At the hybrid DFT (HSE06) level, Ta_W–H_ad defect pair in a free-standing trigonal-prismatic (2H) WSe$_2$ monolayer (remark: a charge is only barely stable) shows a most stable charge state for E$_F$ at midgap of 0.00 e, a q$_{max}$ (stable charge states) of 0.00 e and a stable charge state, min. of -1 e. At the HISS level, S incorporated on the O sublattice (SO) in monoclinic hafnium dioxide (O site, CN = 3 (Hf), d$_{avg}$ = 2.08 Å, M = 1 μB (q = +1), 0 μB (q = 0)) (remark: it has rearranged away from the named sites; one charge is never the lowest (negative U)) shows a configuration coordinate displacement ΔQ for the +1/0 transition of 3.04 amu^½ Å and a largest single-atom relaxation between charge states +1 and 0 of 0.36 Å. According to DFT (r2SCAN), a substitutional Co impurity (CoC) in diamond (carbon) (ground-state structure at each charge state q) has a relaxation volume for q = +1, E$_F$ at the VBM of 7.4 Å^3, a V$_{rel}$ (q = +1, E$_F$ = CBM) of 8.3 Å^3, a strain derivative of the defect formation energy, dE_f/dε, for biaxial tension in the (001) plane, q = +1, E$_F$ at the VBM of -374 meV/% and a first derivative of the defect formation energy with respect to tensile strain, [110] uniaxial stress, q = +1, Fermi level pinned at the top of the valence band of -185 meV/%. At the DFT-PBEsol level, a Mg interstitial ($\mathrm{Mg_{i}}$) in zirconium orthosilicate (space group I4$_1$/amd) (ground-state configuration along the migration path) (remark: not checked against measurements) shows a relaxation volume for q = +2, E$_F$ at the VBM of 8.4 Å^3 and a V$_{rel}$ (q = +2, E$_F$ = CBM) of 16.7 Å^3. According to r2SCAN+rVV10, the reaction SiH2Cl* + H* → SiH2* + HCl(g) (elimination from an adsorbed fragment; the group's Cl leaves with the other site's H, and its Si atom bonds to that site) at the two atoms of one dimer (Si-SiH2Cl and Si-H) on H-terminated Si(001)-(2×1) except at the reaction site (cell cross-section 2.36 nm² parallel to the surface) (remark: not checked against measurements) has an E$_a$ (relative to the path's starting point) of 2.59 eV and a ΔE‡_rev (adsorbed products) of 0.64 eV. At the PBE0-D3(BJ)//ωB97M-V level, the gas-phase reaction cyclo[CH(CH2CH3)CH2CH2CH2CH2CH2] → cyclo[C(CH2CH3)CH2CH2CH2CH2CH] + H2 (remark: the same calculation in ωB97M-V missed its lab check on main-group barriers) shows an enthalpy of activation at 298 K for a single step of 425.4 kJ mol⁻¹. According to DFT (r2SCAN), an O atom (bonded to 1 Ga and 2 Zn; to 1 In, 1 Ga and 2 Zn without the defect; 3.62 Å from the defect) at an O vacancy (charge +2; the missing O was bonded to 2 In and 1 Ga; nearest metals In at 2.2 Å, Ga at 2.7 Å, Zn at 2.7 Å, In at 2.7 Å and Zn at 3.0 Å) in amorphous 2:1:1 indium-gallium-zinc oxide (remark: not checked against measurements; a learned potential made the glass; without the cell's charged background, about 0.2 eV higher per unit of positive charge; with the core hole its sign may differ) has an O 1s XPS binding energy shift (initial-state approximation) referenced to the mean of all O sites in the defect-free film of -0.05 eV and a ΔE$_B$(O 1s, initial state) with respect to the same site in the defect-free cell of -0.01 eV. At the ωB97M-V/SMD//B3LYP-D4 with no outer waters level, [Pd(C$_3$H$_4$N$_2$)(OH)(H$_2$O)$_2$]⁺(aq) (square planar, singlet, ligand bound by 1 ring N, protonated at ring N; ligand, in any protonation state: imidazole) shows a Pd-N(ring) bond order (Wiberg) of 0.45, a WBI of the Pd–O(hydroxide) bond of 0.55 and a Pd–O(water) Wiberg bond order of 0.23. At the PBEsol on HSE06 geometries level, an In vacancy (VIn) in indium gallium zinc oxide (space group P2/m) (Ga and Zn ordered in rows, charge -1, spin 1, on the In site with 6 O at a mean 2.19 Å, about C2h symmetry, nucleus: In with 6 O at 2.12 to 2.28 Å, 3.98 Å from the atom with the most spin, mean of 2 alike) (remark: this charge is never the stable one) shows a ¹¹⁵In nuclear quadrupole coupling constant of -133 MHz and a Voronoi atomic spin population ρ of -0.001 electrons. At the r2SCAN+SOC + Boltzmann transport with a constant mean free path level, SrPd$_2$Si$_2$ (space group I4/mmm) (crystal structure from r2SCAN) (remark: not checked against measurements) shows an orbital contribution to the transverse MR ratio (3-axis avg., B·λ = 100 T·nm) of 1.2 %, an orbital contribution to the transverse MR ratio (3-axis avg., B·λ = 1000 T·nm) of 32 %, an ordinary (orbital) longitudinal magnetoresistance averaged over three axes at a field–mean-free-path product of 100 T nm of 0.62 % and an ordinary (orbital) longitudinal magnetoresistance averaged over three axes at a field–mean-free-path product of 1000 T nm of 16 %. According to DFT (LDA), a 3-layer stack of BN in Ab Bc Ca stacking (site letters run upward through the stack, cations lowercase and anions uppercase) (remark: not checked against measurements) has an interlayer spacing between layers 1 and 2 from the bottom (nearest atomic planes) of 3.228 Å and an interlayer spacing between layers 2 and 3 from the bottom (nearest atomic planes) of 3.228 Å. At the r2SCAN-D4//ωB97X-D3(BJ) level, the gas-phase dissociative electron attachment e⁻ + SeH(NEtMe) → Se(NEtMe)⁻ + H (remark: not checked against measurements) shows a thermochemical threshold E$_{th}$(0 K) of 1.24 eV. According to DFT (r2SCAN), Be-doped wurtzite ZnO with Be on 8.33% of cation sites ((0001) film, -3% biaxial strain, one Zn$_{44}$Be$_4$O$_{48}$ SQS) (remark: not checked against measurements) has a static dielectric constant perpendicular to c at fixed strain of 8.28 and a static dielectric constant along c at fixed strain of 9.01. According to harmonic transition-state theory on optB88-vdW//rev-vdW-DF2, the reaction NH3* + F* → NH2* + HF* on Mo(110) precovered with 7.1 F per nm² (1.12 nm² cell) (remark: the same calculation in rev-vdW-DF2 missed its lab check on clean surfaces' barriers; the layer rearranges into a higher form than its reference, and a lower one may exist; an adsorbed state may be short-lived) has a log₁₀(k_−1/s⁻¹), reverse step, per site with θ = 1 for each reacting adsorbate, T = 300 °C of 12.4. According to DFT (r2SCAN), the Σ85 (11 7 0)[001] symmetric tilt grain boundary in bcc W (remark: this method missed its lab check) has a grain boundary energy of 2.711 J m⁻² and an interfacial excess volume per unit area of 0.27 Å. According to B2GP-PLYP-D3(BJ)//ωB97X-D3(BJ), the gas-phase dissociative ionization e⁻ + C2HF3 → CF2=CH + F⁺ + 2 e⁻ (parent molecule: trifluoroethylene) (remark: this method's mean absolute error is over its lab check's limit) has a thermochemical threshold E$_{th}$(0 K) of 22.44 eV. According to r2SCAN+rVV10//rev-vdW-DF2, CH adlayer on the Cu(111) surface (0.9 nm² of surface per periodic cell) has a mean energy of formation per adsorbate from CH$_4$(g) and H$_2$(g) at 1.1 per nm² of 2.43 eV and a mean energy of formation per adsorbate from CH$_4$(g) and H$_2$(g) at 4.4 per nm² of 2.35 eV. According to r2SCAN+rVV10, monoclinic (P21/c) HfO2 with Zr on 75% of the cation sites (stress-free, one quasi-random Zr24Hf8O64 cell) has a density (ρ) of 6.915 g cm⁻³ and an effective polar phonon frequency ω$_{eff}$ of 349 1/cm. According to ωB97M-V//r2SCAN+rVV10, the reaction O-Zr(NMe2)3* + O3 → O-Zr(NMe2)2(NMeCH2-OOOH)* (oxidant's insertion; following O-H* + Zr(NMe2)4 → O-Zr(NMe2)3* + HNMe2; the grafted Zr is bonded to two O of the surface) on hydroxylated monoclinic ZrO2(-111), with 4.5 bridging OH per nm² (1.33 nm² cell) (remark: not checked against measurements; a higher saddle may lie on the way; a lower path may exist; an electron probably moves on adsorption; one determinant describes ozone poorly; the surface has already gained unpaired spins) has an activation barrier relative to the adsorbed state of 1.48 eV. At the hybrid DFT (HSE06) level, oxygen vacancy with incorporated hydrogen near the interface of amorphous SiO$_2$ on amorphous InGaZnO$_4$, model 2 (1.2 Å from interface 1 on the amorphous InGaZnO$_4$ side) (remark: one site in one model; the defect moves or rebonds away from this site; a nearby site is lower; a lower structure may be missing; the passivant doesn't stay bonded at the defect; binding against interstitial H probably comes from the glass's unlike sites, not an attraction; an unsure charge correction; its depth differs with its charge; not checked against measurements) shows a binding energy relative to interstitial H 5.0 Å into amorphous InGaZnO$_4$, bound positive, midgap Fermi level of amorphous InGaZnO$_4$ of 0.88 eV. At the ωB97M-V/SMD//B3LYP-D4 with no outer waters level, aqueous [B(HO2)(OH)2] (trigonal planar, singlet, ligand bound by 1 O, protonated at O; ligand, in any protonation state: peroxide) shows an E(HOMO) of -11.080 eV, an energy of the lowest unoccupied molecular orbital (which may be diffuse) of 0.664 eV, a continuum-model energy of solvation of -55.9 kJ mol⁻¹ and a net dipole moment of 3.67 D. According to ωB97X-D3(BJ), gaseous AlHI (name: hydridoiodoaluminium) has a harmonic vibrational frequency of mode 1 of 3 (ascending order) of 362 1/cm, a harmonic vibrational frequency of mode 2 of 3 (ascending order) of 542 1/cm and a harmonic vibrational frequency of mode 3 of 3 (ascending order) of 1847 1/cm. According to PBEsol ΔSCF on r2SCAN geometries, a C interstitial ($\mathrm{C_{i}}$) in aluminium nitride (charge +4, atom: C with 3 N at 1.38 Å and 3 Al at 2.20 Å, part of the defect) (remark: such values missed their lab check; less sure, as charge may have moved towards the hole) has a C 1s binding energy minus that of carbon substituting for nitrogen in charge state -1 of 10.33 eV. According to HSE06 on r2SCAN geometries, an O atom (bonded to 4 Ga; 2.24 Å from the defect) at an O vacancy holding one H (charge +1; as H on metal; the missing O was bonded to 3 Ga; nearest metals Ga at 1.8 Å, Ga at 1.9 Å, Ga at 2.4 Å, Ga at 3.3 Å and Ga at 3.6 Å) in amorphous Ga2O3 (remark: such values missed their lab check; a learned potential made the glass) has a ¹⁷O quadrupole coupling constant (C_Q) of 2.62 MHz. At the optB88-vdW//rev-vdW-DF2 level, the reaction chain-C6* → 2 CCC* on Al/Sc-terminated Al3Sc(111) (chain-C6: a chain of bare carbon atoms) (remark: not checked against measurements) shows a reaction energy relative to isolated adsorbed species, without coadsorbate interactions of -0.27 eV. At the DFT (r2SCAN) level, an In atom (bonded to 6 O; 2.74 Å from the defect) (the lower in shift of 2 such) at interstitial H (charge -1; as a hydroxyl; nearest metals Zn at 2.4 Å, Ga at 2.5 Å, In at 2.7 Å, In at 2.7 Å and In at 2.7 Å) in amorphous 2:1:3 indium-gallium-zinc oxide (remark: not checked against measurements; a learned potential made the glass; metals trap two of the electrons, and in HSE06 such forms are almost never as stable as charge +1; includes a lasting rearrangement of the glass; without the cell's charged background, about 0.2 eV higher per unit of positive charge; with the core hole its sign may differ) shows an In 1s XPS binding energy shift (initial-state approximation) referenced to the mean of all In sites in the defect-free film of 0.03 eV and a ΔE$_B$(In 1s, initial state) with respect to the same site in the defect-free cell of -0.07 eV. According to RPBE//rev-vdW-DF2, the Langmuir–Hinshelwood step acac(a) + CH$_3$OH(a) → Hacac(a) + CH$_3$O(a) over Rh(211) (Hacac: acetylacetone (enol), acac: acetylacetonate) has an activation energy relative to the separately adsorbed reactants of 0.78 eV. According to DFT (r2SCAN), an O atom (bonded to 2 In and 2 Zn; 3.07 Å from the defect) at an O vacancy holding two H (charge +2; as one H on metal and a hydroxyl; the missing O was bonded to 1 In and 3 Zn; nearest metals Zn at 2.0 Å, Zn at 2.3 Å, Zn at 2.4 Å, In at 2.4 Å and Zn at 3.2 Å) in amorphous In-Zn-O with In:Zn = 1:3 (remark: not checked against measurements; a learned potential made the glass; without the cell's charged background, about 0.2 eV higher per unit of positive charge; with the core hole its sign may differ) has an O 1s XPS binding energy shift (initial-state approximation) referenced to the mean of all O sites in the defect-free film of 0.29 eV and a ΔE$_B$(O 1s, initial state) with respect to the same site in the defect-free cell of 0.21 eV. At the rev-vdW-DF2//r2SCAN+rVV10 level, GaEt3 adsorbed on hydroxylated rutile SnO2(110), with 4.7 terminal OH and 4.7 bridging OH per nm² (molecular adsorption, coverage 0.78 nm⁻²) (remark: not checked against measurements; the gap nearly closes, so it's sensitive to the cell and method; depends on the slab's thickness; at best metastable, as a reacted form is lower in r2SCAN+rVV10) shows an adsorption energy (negative if bound) of -0.83 eV. According to ωB97X-D3(BJ), gaseous SbOCl3⁻ (doublet, anion of: trichlorooxoantimony) has a d(Sb–O) of 1.811 Å, a shortest Sb–Cl bond length (central atom to ligand) of 2.383 Å, a longest Sb–Cl distance from the central atom to a ligand of 2.507 Å, a smallest ∠(Cl–Sb–Cl) of 95 deg, a maximum Cl-Sb-Cl angle of 136 deg and a minimum bond angle θ(Cl–Sb–O) of 107 deg. At the r2SCAN+rVV10 level, a C atom (bonded to 3 C and Hf; one of 2 alike) of gaseous methoxo(methyl)bis(methylcyclopentadienyl)hafnium (Hf(MeCp)2Me(OMe)) (isolated molecule) shows a shortest C–C bond of 1.41 Å, a largest bonded C–C distance of 1.49 Å and a C–Hf bond length of 2.55 Å. At the ωB97M-V//ωB97X-D3(BJ) level, the gas-phase dissociative ionization e⁻ + HfMe3 → HfMe2 + CH3⁺ + 2 e⁻ (remark: not checked against measurements; the spin-orbit correction may lower a closed shell slightly too much) shows a thermochemical threshold E$_{th}$(0 K) of 12.79 eV.